Calculated properties

Task: estimate the optB88-vdW result for neutral antisite titanium on the rhodium sublattice in Rh<sub>3</sub>Ti<sub>4</sub> [R-3, no. 148] (28-atom simulation cell).
Answer: density of states within about 0.4 eV of the Fermi level 1.039 states/eV per atom